Relaxed structures from a DFT study of an adlayer of OH on Rh(100)

They can include metastable forms and reference structures, such as a clean host or a free molecule. Learned potentials proposed many of the starting structures, and made any amorphous part.

A slab (H8O8Rh80), relaxed in rev-vdW-DF2 with the first 48 atoms held:
96
Lattice="10.7803 0 0 0 10.7803 0 0 0 22.5" pbc="T T F"
Rh 0 0 6
Rh 2.695 0 6
Rh 5.39 0 6
Rh 8.085 0 6
Rh 0 2.695 6
Rh 2.695 2.695 6
Rh 5.39 2.695 6
Rh 8.085 2.695 6
Rh 0 5.39 6
Rh 2.695 5.39 6
Rh 5.39 5.39 6
Rh 8.085 5.39 6
Rh 0 8.085 6
Rh 2.695 8.085 6
Rh 5.39 8.085 6
Rh 8.085 8.085 6
Rh 1.347 1.347 7.906
Rh 4.043 1.347 7.906
Rh 6.738 1.347 7.906
Rh 9.433 1.347 7.906
Rh 1.347 4.043 7.906
Rh 4.043 4.043 7.906
Rh 6.738 4.043 7.906
Rh 9.433 4.043 7.906
Rh 1.347 6.738 7.906
Rh 4.043 6.738 7.906
Rh 6.738 6.738 7.906
Rh 9.433 6.738 7.906
Rh 1.347 9.433 7.906
Rh 4.043 9.433 7.906
Rh 6.738 9.433 7.906
Rh 9.433 9.433 7.906
Rh 0 0 9.811
Rh 2.695 0 9.811
Rh 5.39 0 9.811
Rh 8.085 0 9.811
Rh 0 2.695 9.811
Rh 2.695 2.695 9.811
Rh 5.39 2.695 9.811
Rh 8.085 2.695 9.811
Rh 0 5.39 9.811
Rh 2.695 5.39 9.811
Rh 5.39 5.39 9.811
Rh 8.085 5.39 9.811
Rh 0 8.085 9.811
Rh 2.695 8.085 9.811
Rh 5.39 8.085 9.811
Rh 8.085 8.085 9.811
Rh 1.342 1.345 11.749
Rh 4.045 1.346 11.691
Rh 1.373 4.041 11.732
Rh 4.044 4.042 11.703
Rh 6.714 4.042 11.733
Rh 9.434 4.041 11.725
Rh 1.342 6.736 11.749
Rh 4.045 6.737 11.691
Rh 1.373 9.431 11.732
Rh 4.043 9.431 11.703
Rh 6.714 9.432 11.733
Rh 9.434 9.431 11.725
Rh 6.745 1.347 11.751
Rh 9.432 1.345 11.764
Rh 6.745 6.737 11.751
Rh 9.432 6.735 11.764
Rh 0.02 0.038 13.615
Rh 2.663 0 13.582
Rh 5.421 0.004 13.574
Rh 8.073 0.039 13.622
Rh 0.019 2.655 13.613
Rh 2.661 2.686 13.58
Rh 5.421 2.688 13.575
Rh 8.074 2.654 13.621
Rh 0.02 5.428 13.614
Rh 2.662 5.39 13.582
Rh 5.421 5.394 13.574
Rh 8.074 5.43 13.622
Rh 0.019 8.045 13.614
Rh 8.073 8.046 13.621
Rh 2.662 8.076 13.58
Rh 5.421 8.078 13.575
O 8.094 4.042 15.138
O 4.046 5.383 15.148
O 8.095 9.432 15.139
O 4.047 10.773 15.149
O 4.043 2.697 15.151
O 10.726 4.041 15.197
O 4.043 8.087 15.151
O 10.726 9.431 15.197
H 4.055 1.789 15.55
H 9.015 4.042 15.513
H 4.07 4.471 15.538
H 4.055 7.179 15.549
H 9.017 9.431 15.512
H 4.071 9.861 15.539
H 0.785 4.04 15.696
H 0.784 9.431 15.697

A slab (H10O10Rh80), relaxed in rev-vdW-DF2 with the first 48 atoms held:
100
Lattice="10.7803 0 0 0 10.7803 0 0 0 22.5" pbc="T T F"
Rh 0 0 6
Rh 2.695 0 6
Rh 5.39 0 6
Rh 8.085 0 6
Rh 0 2.695 6
Rh 2.695 2.695 6
Rh 5.39 2.695 6
Rh 8.085 2.695 6
Rh 0 5.39 6
Rh 2.695 5.39 6
Rh 5.39 5.39 6
Rh 8.085 5.39 6
Rh 0 8.085 6
Rh 2.695 8.085 6
Rh 5.39 8.085 6
Rh 8.085 8.085 6
Rh 1.347 1.347 7.906
Rh 4.043 1.347 7.906
Rh 6.738 1.347 7.906
Rh 9.433 1.347 7.906
Rh 1.347 4.043 7.906
Rh 4.043 4.043 7.906
Rh 6.738 4.043 7.906
Rh 9.433 4.043 7.906
Rh 1.347 6.738 7.906
Rh 4.043 6.738 7.906
Rh 6.738 6.738 7.906
Rh 9.433 6.738 7.906
Rh 1.347 9.433 7.906
Rh 4.043 9.433 7.906
Rh 6.738 9.433 7.906
Rh 9.433 9.433 7.906
Rh 0 0 9.811
Rh 2.695 0 9.811
Rh 5.39 0 9.811
Rh 8.085 0 9.811
Rh 0 2.695 9.811
Rh 2.695 2.695 9.811
Rh 5.39 2.695 9.811
Rh 8.085 2.695 9.811
Rh 0 5.39 9.811
Rh 2.695 5.39 9.811
Rh 5.39 5.39 9.811
Rh 8.085 5.39 9.811
Rh 0 8.085 9.811
Rh 2.695 8.085 9.811
Rh 5.39 8.085 9.811
Rh 8.085 8.085 9.811
Rh 4.028 1.335 11.716
Rh 9.447 1.335 11.716
Rh 6.738 1.351 11.724
Rh 4.03 4.043 11.713
Rh 6.738 4.036 11.722
Rh 9.445 4.043 11.713
Rh 4.028 6.725 11.715
Rh 6.738 6.742 11.724
Rh 9.447 6.725 11.715
Rh 4.03 9.434 11.713
Rh 6.738 9.426 11.722
Rh 9.445 9.434 11.713
Rh 1.347 1.349 11.753
Rh 1.347 4.041 11.754
Rh 1.347 6.739 11.753
Rh 1.347 9.431 11.754
Rh 0.033 2.689 13.592
Rh 2.663 2.689 13.592
Rh 5.44 2.692 13.587
Rh 8.035 2.692 13.587
Rh 5.472 5.387 13.567
Rh 8.004 5.387 13.567
Rh 0.032 8.079 13.591
Rh 2.663 8.079 13.591
Rh 5.44 8.082 13.587
Rh 8.035 8.082 13.587
Rh 5.471 10.777 13.567
Rh 8.004 10.777 13.567
Rh 2.715 0.003 13.691
Rh 10.76 0.003 13.691
Rh 2.715 5.393 13.691
Rh 10.76 5.393 13.691
O 4.21 0.006 15.174
O 9.266 0.007 15.174
O 4.056 2.708 15.155
O 9.419 2.708 15.155
O 1.348 5.35 15.244
O 4.21 5.395 15.174
O 9.266 5.395 15.174
O 4.056 8.098 15.155
O 9.419 8.098 15.155
O 1.347 10.738 15.244
H 4.076 1.806 15.563
H 9.4 1.806 15.563
H 1.348 4.437 15.605
H 4.192 4.481 15.56
H 9.283 4.481 15.56
H 4.076 7.196 15.563
H 9.4 7.196 15.563
H 1.348 9.825 15.603
H 4.191 9.872 15.559
H 9.284 9.872 15.559

A slab (H10O10Rh80), relaxed in rev-vdW-DF2 with the first 48 atoms held:
100
Lattice="10.7803 0 0 0 10.7803 0 0 0 22.5" pbc="T T F"
Rh 0 0 6
Rh 2.695 0 6
Rh 5.39 0 6
Rh 8.085 0 6
Rh 0 2.695 6
Rh 2.695 2.695 6
Rh 5.39 2.695 6
Rh 8.085 2.695 6
Rh 0 5.39 6
Rh 2.695 5.39 6
Rh 5.39 5.39 6
Rh 8.085 5.39 6
Rh 0 8.085 6
Rh 2.695 8.085 6
Rh 5.39 8.085 6
Rh 8.085 8.085 6
Rh 1.347 1.347 7.906
Rh 4.043 1.347 7.906
Rh 6.738 1.347 7.906
Rh 9.433 1.347 7.906
Rh 1.347 4.043 7.906
Rh 4.043 4.043 7.906
Rh 6.738 4.043 7.906
Rh 9.433 4.043 7.906
Rh 1.347 6.738 7.906
Rh 4.043 6.738 7.906
Rh 6.738 6.738 7.906
Rh 9.433 6.738 7.906
Rh 1.347 9.433 7.906
Rh 4.043 9.433 7.906
Rh 6.738 9.433 7.906
Rh 9.433 9.433 7.906
Rh 0 0 9.811
Rh 2.695 0 9.811
Rh 5.39 0 9.811
Rh 8.085 0 9.811
Rh 0 2.695 9.811
Rh 2.695 2.695 9.811
Rh 5.39 2.695 9.811
Rh 8.085 2.695 9.811
Rh 0 5.39 9.811
Rh 2.695 5.39 9.811
Rh 5.39 5.39 9.811
Rh 8.085 5.39 9.811
Rh 0 8.085 9.811
Rh 2.695 8.085 9.811
Rh 5.39 8.085 9.811
Rh 8.085 8.085 9.811
Rh 1.356 1.341 11.721
Rh 9.422 1.326 11.732
Rh 4.068 1.354 11.72
Rh 6.72 1.351 11.737
Rh 1.368 4.042 11.731
Rh 6.715 4.032 11.738
Rh 9.425 4.039 11.719
Rh 6.723 6.713 11.714
Rh 9.439 6.739 11.733
Rh 1.362 6.75 11.747
Rh 1.364 9.441 11.712
Rh 4.069 9.423 11.726
Rh 6.727 9.443 11.713
Rh 9.408 9.428 11.716
Rh 4.05 4.053 11.752
Rh 4.037 6.731 11.758
Rh 2.642 0.024 13.543
Rh 10.777 2.68 13.527
Rh 0.016 0.02 13.617
Rh 2.598 2.682 13.578
Rh 8.185 2.685 13.584
Rh 8.178 5.387 13.578
Rh 10.707 5.383 13.595
Rh 2.703 8.099 13.589
Rh 5.371 8.076 13.575
Rh 8.131 8.076 13.573
Rh 10.76 8.067 13.584
Rh 8.157 10.77 13.572
Rh 5.391 2.681 13.671
Rh 2.639 5.412 13.714
Rh 5.406 5.405 13.693
Rh 5.371 10.741 13.702
O 6.762 8.09 15.147
O 0.096 9.394 15.145
O 3.862 0.016 15.184
O 3.887 2.673 15.179
O 6.888 2.695 15.18
O 4.03 5.341 15.218
O 1.171 5.432 15.218
O 6.904 5.391 15.175
O 6.878 10.77 15.176
H 4.016 4.402 15.547
H 1.012 9.231 15.51
H 3.878 1.754 15.562
H 6.889 1.789 15.583
H 1.178 4.54 15.626
H 6.898 4.48 15.569
H 6.784 7.191 15.562
O 2.689 8.48 15.58
H 3.66 9.9 15.597
H 6.873 9.86 15.572
H 2.81 7.631 16.048

A slab (H10O10Rh80), relaxed in rev-vdW-DF2 with the first 48 atoms held:
100
Lattice="10.7803 0 0 0 10.7803 0 0 0 22.5" pbc="T T F"
Rh 0 0 6
Rh 2.695 0 6
Rh 5.39 0 6
Rh 8.085 0 6
Rh 0 2.695 6
Rh 2.695 2.695 6
Rh 5.39 2.695 6
Rh 8.085 2.695 6
Rh 0 5.39 6
Rh 2.695 5.39 6
Rh 5.39 5.39 6
Rh 8.085 5.39 6
Rh 0 8.085 6
Rh 2.695 8.085 6
Rh 5.39 8.085 6
Rh 8.085 8.085 6
Rh 1.347 1.347 7.906
Rh 4.043 1.347 7.906
Rh 6.738 1.347 7.906
Rh 9.433 1.347 7.906
Rh 1.347 4.043 7.906
Rh 4.043 4.043 7.906
Rh 6.738 4.043 7.906
Rh 9.433 4.043 7.906
Rh 1.347 6.738 7.906
Rh 4.043 6.738 7.906
Rh 6.738 6.738 7.906
Rh 9.433 6.738 7.906
Rh 1.347 9.433 7.906
Rh 4.043 9.433 7.906
Rh 6.738 9.433 7.906
Rh 9.433 9.433 7.906
Rh 0 0 9.811
Rh 2.695 0 9.811
Rh 5.39 0 9.811
Rh 8.085 0 9.811
Rh 0 2.695 9.811
Rh 2.695 2.695 9.811
Rh 5.39 2.695 9.811
Rh 8.085 2.695 9.811
Rh 0 5.39 9.811
Rh 2.695 5.39 9.811
Rh 5.39 5.39 9.811
Rh 8.085 5.39 9.811
Rh 0 8.085 9.811
Rh 2.695 8.085 9.811
Rh 5.39 8.085 9.811
Rh 8.085 8.085 9.811
Rh 4.025 1.342 11.743
Rh 6.746 1.356 11.712
Rh 9.439 1.379 11.73
Rh 1.358 4.016 11.722
Rh 4.053 4.03 11.737
Rh 6.721 4.034 11.729
Rh 9.432 4.017 11.723
Rh 1.337 6.737 11.721
Rh 4.03 6.744 11.708
Rh 6.765 6.738 11.717
Rh 9.437 6.711 11.71
Rh 1.337 9.446 11.732
Rh 4.058 9.439 11.74
Rh 6.746 9.428 11.745
Rh 9.434 9.467 11.715
Rh 1.363 1.354 11.751
Rh 5.401 2.743 13.594
Rh 5.391 5.362 13.59
Rh 0.006 5.466 13.554
Rh 2.704 5.478 13.57
Rh 8.079 5.45 13.569
Rh 2.683 8.005 13.587
Rh 0.017 8.08 13.583
Rh 5.412 8.106 13.618
Rh 8.07 8.087 13.597
Rh 5.414 10.721 13.594
Rh 8.083 10.721 13.564
Rh 10.775 10.714 13.57
Rh 0 2.704 13.672
Rh 2.726 2.749 13.677
Rh 8.067 2.721 13.697
Rh 2.705 10.704 13.683
O 5.394 1.34 15.147
O 8.076 1.21 15.178
O 10.772 1.214 15.185
O 2.704 1.336 15.2
O 2.627 4.24 15.223
O 8.128 4.205 15.178
O 10.776 4.205 15.18
O 5.369 6.71 15.167
O 9.444 8.108 15.179
O 2.739 9.247 15.205
H 9.068 4.188 15.508
H 0.901 1.245 15.577
H 8.984 1.209 15.579
H 3.62 1.303 15.581
H 6.3 1.322 15.553
H 0.909 4.214 15.572
H 6.259 6.695 15.578
H 9.463 7.207 15.563
H 1.849 9.249 15.617
H 3.472 4.27 15.715

A slab (H10O10Rh80), relaxed in rev-vdW-DF2 with the first 48 atoms held:
100
Lattice="10.7803 0 0 0 10.7803 0 0 0 22.5" pbc="T T F"
Rh 0 0 6
Rh 2.695 0 6
Rh 5.39 0 6
Rh 8.085 0 6
Rh 0 2.695 6
Rh 2.695 2.695 6
Rh 5.39 2.695 6
Rh 8.085 2.695 6
Rh 0 5.39 6
Rh 2.695 5.39 6
Rh 5.39 5.39 6
Rh 8.085 5.39 6
Rh 0 8.085 6
Rh 2.695 8.085 6
Rh 5.39 8.085 6
Rh 8.085 8.085 6
Rh 1.347 1.347 7.906
Rh 4.043 1.347 7.906
Rh 6.738 1.347 7.906
Rh 9.433 1.347 7.906
Rh 1.347 4.043 7.906
Rh 4.043 4.043 7.906
Rh 6.738 4.043 7.906
Rh 9.433 4.043 7.906
Rh 1.347 6.738 7.906
Rh 4.043 6.738 7.906
Rh 6.738 6.738 7.906
Rh 9.433 6.738 7.906
Rh 1.347 9.433 7.906
Rh 4.043 9.433 7.906
Rh 6.738 9.433 7.906
Rh 9.433 9.433 7.906
Rh 0 0 9.811
Rh 2.695 0 9.811
Rh 5.39 0 9.811
Rh 8.085 0 9.811
Rh 0 2.695 9.811
Rh 2.695 2.695 9.811
Rh 5.39 2.695 9.811
Rh 8.085 2.695 9.811
Rh 0 5.39 9.811
Rh 2.695 5.39 9.811
Rh 5.39 5.39 9.811
Rh 8.085 5.39 9.811
Rh 0 8.085 9.811
Rh 2.695 8.085 9.811
Rh 5.39 8.085 9.811
Rh 8.085 8.085 9.811
Rh 4.029 1.339 11.712
Rh 6.736 1.349 11.729
Rh 9.449 1.339 11.715
Rh 1.332 4.029 11.733
Rh 6.755 4.028 11.73
Rh 4.048 4.053 11.705
Rh 9.433 4.056 11.742
Rh 1.329 6.75 11.732
Rh 4.045 6.723 11.701
Rh 6.753 6.747 11.729
Rh 9.429 6.714 11.739
Rh 1.347 9.435 11.749
Rh 4.027 9.433 11.707
Rh 6.735 9.423 11.728
Rh 9.446 9.432 11.71
Rh 1.349 1.348 11.75
Rh 0.046 2.689 13.597
Rh 2.667 2.708 13.598
Rh 5.425 2.697 13.6
Rh 8.034 2.675 13.591
Rh 2.776 5.392 13.568
Rh 5.313 5.393 13.576
Rh 0.04 8.082 13.588
Rh 2.664 8.063 13.58
Rh 5.42 8.073 13.593
Rh 8.033 8.092 13.597
Rh 5.471 10.773 13.563
Rh 8.006 10.774 13.565
Rh 2.712 0 13.683
Rh 10.758 0.002 13.688
Rh 0.072 5.386 13.689
Rh 8.024 5.382 13.675
O 4.044 2.662 15.128
O 4.206 0 15.166
O 9.267 0.004 15.176
O 9.426 2.702 15.151
O 1.556 5.408 15.212
O 6.559 5.36 15.199
O 9.428 5.399 15.197
O 4.025 8.143 15.194
O 9.434 8.097 15.158
O 1.348 10.735 15.236
H 4.062 1.74 15.496
H 9.407 1.801 15.563
H 1.58 4.509 15.604
H 9.403 4.489 15.59
H 6.6 6.26 15.585
H 9.452 7.19 15.558
H 1.348 9.82 15.591
H 4.176 9.869 15.56
H 9.29 9.872 15.563
H 3.973 7.29 15.667

A slab (H12O12Rh80), relaxed in rev-vdW-DF2 with the first 48 atoms held:
104
Lattice="10.7803 0 0 0 10.7803 0 0 0 22.5" pbc="T T F"
Rh 0 0 6
Rh 2.695 0 6
Rh 5.39 0 6
Rh 8.085 0 6
Rh 0 2.695 6
Rh 2.695 2.695 6
Rh 5.39 2.695 6
Rh 8.085 2.695 6
Rh 0 5.39 6
Rh 2.695 5.39 6
Rh 5.39 5.39 6
Rh 8.085 5.39 6
Rh 0 8.085 6
Rh 2.695 8.085 6
Rh 5.39 8.085 6
Rh 8.085 8.085 6
Rh 1.347 1.347 7.906
Rh 4.043 1.347 7.906
Rh 6.738 1.347 7.906
Rh 9.433 1.347 7.906
Rh 1.347 4.043 7.906
Rh 4.043 4.043 7.906
Rh 6.738 4.043 7.906
Rh 9.433 4.043 7.906
Rh 1.347 6.738 7.906
Rh 4.043 6.738 7.906
Rh 6.738 6.738 7.906
Rh 9.433 6.738 7.906
Rh 1.347 9.433 7.906
Rh 4.043 9.433 7.906
Rh 6.738 9.433 7.906
Rh 9.433 9.433 7.906
Rh 0 0 9.811
Rh 2.695 0 9.811
Rh 5.39 0 9.811
Rh 8.085 0 9.811
Rh 0 2.695 9.811
Rh 2.695 2.695 9.811
Rh 5.39 2.695 9.811
Rh 8.085 2.695 9.811
Rh 0 5.39 9.811
Rh 2.695 5.39 9.811
Rh 5.39 5.39 9.811
Rh 8.085 5.39 9.811
Rh 0 8.085 9.811
Rh 2.695 8.085 9.811
Rh 5.39 8.085 9.811
Rh 8.085 8.085 9.811
Rh 1.347 1.345 11.711
Rh 4.076 1.34 11.717
Rh 9.4 1.34 11.717
Rh 6.738 1.35 11.748
Rh 1.347 4.049 11.734
Rh 4.045 4.039 11.717
Rh 6.738 4.034 11.732
Rh 9.431 4.039 11.717
Rh 1.347 6.736 11.749
Rh 4.01 6.739 11.717
Rh 6.738 6.733 11.711
Rh 9.466 6.739 11.717
Rh 1.347 9.427 11.732
Rh 4.04 9.429 11.725
Rh 6.738 9.436 11.734
Rh 9.435 9.429 11.725
Rh 0.076 0.01 13.565
Rh 2.619 0.01 13.565
Rh 0.079 2.68 13.563
Rh 2.616 2.68 13.563
Rh 5.469 5.398 13.568
Rh 8.006 5.398 13.568
Rh 5.467 8.067 13.561
Rh 8.008 8.067 13.561
Rh 5.351 2.714 13.663
Rh 8.125 2.714 13.663
Rh 2.734 5.37 13.659
Rh 10.741 5.37 13.659
Rh 2.719 8.105 13.684
Rh 10.757 8.104 13.684
Rh 5.365 10.758 13.675
Rh 8.11 10.758 13.675
O 3.887 0.03 15.181
O 9.589 0.03 15.181
O 6.738 2.611 15.243
O 3.873 2.721 15.19
O 9.603 2.721 15.19
O 1.347 5.405 15.236
O 4.204 5.398 15.187
O 9.272 5.398 15.187
O 1.348 8.06 15.203
O 4.209 8.107 15.176
O 9.267 8.107 15.176
O 6.738 10.74 15.19
H 6.738 0.883 15.559
H 3.892 1.805 15.572
H 9.583 1.805 15.572
H 4.14 4.484 15.567
H 9.336 4.484 15.567
H 1.348 7.128 15.552
H 4.197 7.201 15.577
H 9.279 7.201 15.576
H 3.939 9.912 15.595
H 9.536 9.912 15.595
H 6.738 3.454 15.737
H 1.347 4.545 15.701

A slab (H12O12Rh80), relaxed in rev-vdW-DF2 with the first 48 atoms held:
104
Lattice="10.7803 0 0 0 10.7803 0 0 0 22.5" pbc="T T F"
Rh 0 0 6
Rh 2.695 0 6
Rh 5.39 0 6
Rh 8.085 0 6
Rh 0 2.695 6
Rh 2.695 2.695 6
Rh 5.39 2.695 6
Rh 8.085 2.695 6
Rh 0 5.39 6
Rh 2.695 5.39 6
Rh 5.39 5.39 6
Rh 8.085 5.39 6
Rh 0 8.085 6
Rh 2.695 8.085 6
Rh 5.39 8.085 6
Rh 8.085 8.085 6
Rh 1.347 1.347 7.906
Rh 4.043 1.347 7.906
Rh 6.738 1.347 7.906
Rh 9.433 1.347 7.906
Rh 1.347 4.043 7.906
Rh 4.043 4.043 7.906
Rh 6.738 4.043 7.906
Rh 9.433 4.043 7.906
Rh 1.347 6.738 7.906
Rh 4.043 6.738 7.906
Rh 6.738 6.738 7.906
Rh 9.433 6.738 7.906
Rh 1.347 9.433 7.906
Rh 4.043 9.433 7.906
Rh 6.738 9.433 7.906
Rh 9.433 9.433 7.906
Rh 0 0 9.811
Rh 2.695 0 9.811
Rh 5.39 0 9.811
Rh 8.085 0 9.811
Rh 0 2.695 9.811
Rh 2.695 2.695 9.811
Rh 5.39 2.695 9.811
Rh 8.085 2.695 9.811
Rh 0 5.39 9.811
Rh 2.695 5.39 9.811
Rh 5.39 5.39 9.811
Rh 8.085 5.39 9.811
Rh 0 8.085 9.811
Rh 2.695 8.085 9.811
Rh 5.39 8.085 9.811
Rh 8.085 8.085 9.811
Rh 1.362 1.357 11.748
Rh 6.728 1.359 11.733
Rh 9.436 1.379 11.718
Rh 1.348 4.011 11.72
Rh 4.058 4.031 11.739
Rh 9.423 4.034 11.744
Rh 1.354 6.723 11.7
Rh 4.043 6.741 11.725
Rh 6.735 6.727 11.724
Rh 9.437 6.707 11.704
Rh 4.049 9.442 11.725
Rh 6.742 9.43 11.725
Rh 9.432 9.448 11.699
Rh 1.347 9.463 11.704
Rh 4.039 1.345 11.755
Rh 6.746 4.046 11.754
Rh 0.002 8.086 13.495
Rh 0.017 5.493 13.576
Rh 2.677 5.478 13.566
Rh 2.646 8.006 13.569
Rh 8.137 8.165 13.567
Rh 8.108 10.692 13.564
Rh 10.769 10.68 13.579
Rh 8.097 2.647 13.662
Rh 0 2.701 13.664
Rh 2.688 2.744 13.667
Rh 5.395 2.69 13.65
Rh 5.377 5.416 13.662
Rh 8.118 5.453 13.659
Rh 5.391 8.082 13.666
Rh 2.666 10.718 13.661
Rh 5.406 10.75 13.657
O 8.081 1.171 15.181
O 10.758 1.204 15.181
O 2.663 1.337 15.206
O 5.387 1.329 15.204
O 5.376 4.046 15.203
O 8.085 4.052 15.198
O 2.672 4.223 15.189
O 10.77 4.202 15.184
O 5.413 6.748 15.195
O 8.05 6.921 15.216
O 2.762 9.251 15.218
O 5.402 9.421 15.191
H 6.346 6.795 15.541
H 4.473 9.382 15.547
H 0.886 1.244 15.576
H 8.994 1.179 15.57
H 3.569 1.328 15.605
H 6.302 1.28 15.588
H 6.291 4.055 15.588
H 8.999 4.06 15.584
H 0.901 4.199 15.575
H 3.576 4.211 15.593
H 8.902 6.908 15.695
H 1.916 9.268 15.706

A slab (H12O12Rh80), relaxed in rev-vdW-DF2 with the first 48 atoms held:
104
Lattice="10.7803 0 0 0 10.7803 0 0 0 22.5" pbc="T T F"
Rh 0 0 6
Rh 2.695 0 6
Rh 5.39 0 6
Rh 8.085 0 6
Rh 0 2.695 6
Rh 2.695 2.695 6
Rh 5.39 2.695 6
Rh 8.085 2.695 6
Rh 0 5.39 6
Rh 2.695 5.39 6
Rh 5.39 5.39 6
Rh 8.085 5.39 6
Rh 0 8.085 6
Rh 2.695 8.085 6
Rh 5.39 8.085 6
Rh 8.085 8.085 6
Rh 1.347 1.347 7.906
Rh 4.043 1.347 7.906
Rh 6.738 1.347 7.906
Rh 9.433 1.347 7.906
Rh 1.347 4.043 7.906
Rh 4.043 4.043 7.906
Rh 6.738 4.043 7.906
Rh 9.433 4.043 7.906
Rh 1.347 6.738 7.906
Rh 4.043 6.738 7.906
Rh 6.738 6.738 7.906
Rh 9.433 6.738 7.906
Rh 1.347 9.433 7.906
Rh 4.043 9.433 7.906
Rh 6.738 9.433 7.906
Rh 9.433 9.433 7.906
Rh 0 0 9.811
Rh 2.695 0 9.811
Rh 5.39 0 9.811
Rh 8.085 0 9.811
Rh 0 2.695 9.811
Rh 2.695 2.695 9.811
Rh 5.39 2.695 9.811
Rh 8.085 2.695 9.811
Rh 0 5.39 9.811
Rh 2.695 5.39 9.811
Rh 5.39 5.39 9.811
Rh 8.085 5.39 9.811
Rh 0 8.085 9.811
Rh 2.695 8.085 9.811
Rh 5.39 8.085 9.811
Rh 8.085 8.085 9.811
Rh 4.026 1.326 11.709
Rh 9.449 1.327 11.709
Rh 1.347 1.351 11.748
Rh 6.738 1.355 11.716
Rh 4.025 4.045 11.697
Rh 6.738 4.035 11.709
Rh 9.451 4.045 11.697
Rh 4.024 6.739 11.719
Rh 6.738 6.738 11.725
Rh 9.451 6.739 11.719
Rh 1.347 9.439 11.747
Rh 4.038 9.412 11.744
Rh 6.738 9.439 11.719
Rh 9.437 9.412 11.744
Rh 1.347 4.043 11.753
Rh 1.347 6.733 11.754
Rh 5.47 0.022 13.566
Rh 8.005 0.022 13.566
Rh 0.032 2.694 13.588
Rh 2.663 2.694 13.588
Rh 5.44 2.696 13.578
Rh 8.035 2.696 13.578
Rh 5.467 5.355 13.555
Rh 8.008 5.355 13.555
Rh 2.709 8.077 13.64
Rh 10.766 8.077 13.64
Rh 2.715 0.034 13.694
Rh 10.76 0.034 13.694
Rh 2.742 5.356 13.667
Rh 10.734 5.356 13.667
Rh 5.42 8.093 13.656
Rh 8.056 8.094 13.656
O 4.058 2.721 15.149
O 9.417 2.721 15.149
O 4.213 0.057 15.18
O 9.263 0.058 15.18
O 1.347 5.435 15.246
O 4.223 5.399 15.187
O 9.252 5.399 15.187
O 6.738 7.839 15.22
O 1.347 8.045 15.193
O 4.057 8.152 15.201
O 9.418 8.152 15.201
O 1.347 10.71 15.215
H 6.738 6.877 15.427
H 1.348 9.768 15.536
H 4.081 1.815 15.553
H 9.394 1.815 15.553
H 4.208 4.479 15.562
H 9.268 4.479 15.562
H 1.347 7.121 15.567
H 4.087 7.251 15.611
H 9.388 7.251 15.611
H 4.192 9.938 15.595
H 9.283 9.938 15.595
H 1.347 4.593 15.742

A slab (H14O14Rh80), relaxed in rev-vdW-DF2 with the first 48 atoms held:
108
Lattice="10.7803 0 0 0 10.7803 0 0 0 22.5" pbc="T T F"
Rh 0 0 6
Rh 2.695 0 6
Rh 5.39 0 6
Rh 8.085 0 6
Rh 0 2.695 6
Rh 2.695 2.695 6
Rh 5.39 2.695 6
Rh 8.085 2.695 6
Rh 0 5.39 6
Rh 2.695 5.39 6
Rh 5.39 5.39 6
Rh 8.085 5.39 6
Rh 0 8.085 6
Rh 2.695 8.085 6
Rh 5.39 8.085 6
Rh 8.085 8.085 6
Rh 1.347 1.347 7.906
Rh 4.043 1.347 7.906
Rh 6.738 1.347 7.906
Rh 9.433 1.347 7.906
Rh 1.347 4.043 7.906
Rh 4.043 4.043 7.906
Rh 6.738 4.043 7.906
Rh 9.433 4.043 7.906
Rh 1.347 6.738 7.906
Rh 4.043 6.738 7.906
Rh 6.738 6.738 7.906
Rh 9.433 6.738 7.906
Rh 1.347 9.433 7.906
Rh 4.043 9.433 7.906
Rh 6.738 9.433 7.906
Rh 9.433 9.433 7.906
Rh 0 0 9.811
Rh 2.695 0 9.811
Rh 5.39 0 9.811
Rh 8.085 0 9.811
Rh 0 2.695 9.811
Rh 2.695 2.695 9.811
Rh 5.39 2.695 9.811
Rh 8.085 2.695 9.811
Rh 0 5.39 9.811
Rh 2.695 5.39 9.811
Rh 5.39 5.39 9.811
Rh 8.085 5.39 9.811
Rh 0 8.085 9.811
Rh 2.695 8.085 9.811
Rh 5.39 8.085 9.811
Rh 8.085 8.085 9.811
Rh 1.346 1.316 11.708
Rh 4.047 1.333 11.721
Rh 6.731 1.348 11.733
Rh 9.419 1.337 11.726
Rh 1.351 4.044 11.699
Rh 4.047 4.043 11.717
Rh 6.748 4.041 11.723
Rh 9.441 4.042 11.713
Rh 6.731 6.735 11.731
Rh 9.419 6.746 11.726
Rh 1.346 6.771 11.707
Rh 4.047 6.753 11.718
Rh 4.043 9.435 11.749
Rh 6.745 9.432 11.737
Rh 9.448 9.432 11.742
Rh 1.355 9.434 11.755
Rh 5.384 0.007 13.645
Rh 8.094 0 13.638
Rh 5.363 2.705 13.65
Rh 8.116 2.708 13.634
Rh 0.02 2.782 13.559
Rh 2.679 2.779 13.554
Rh 0.02 5.308 13.563
Rh 2.678 5.309 13.555
Rh 5.365 5.375 13.642
Rh 8.116 5.377 13.631
Rh 5.382 8.072 13.641
Rh 8.092 8.08 13.634
Rh 0.009 0.052 13.661
Rh 2.691 0.052 13.666
Rh 0.012 8.037 13.656
Rh 2.691 8.036 13.662
O 5.414 1.353 15.207
O 8.13 1.356 15.199
O 0.009 1.532 15.19
O 2.68 1.532 15.188
O 5.304 4.045 15.18
O 7.94 4.047 15.241
O 0.066 6.57 15.187
O 2.748 6.562 15.178
O 5.467 6.721 15.206
O 8.182 6.727 15.206
O 2.641 9.432 15.207
O 5.329 9.425 15.204
O 8.019 9.425 15.208
O 10.723 9.432 15.204
H 6.335 1.363 15.574
H 9.056 1.364 15.559
H 0.926 1.526 15.571
H 3.581 1.525 15.596
H 6.228 4.053 15.552
H 1.841 6.571 15.579
H 9.938 6.625 15.58
H 4.563 6.679 15.611
H 7.276 6.717 15.607
H 0.848 9.426 15.609
H 3.546 9.428 15.61
H 6.239 9.417 15.599
H 8.928 9.414 15.605
H 8.774 4.053 15.751
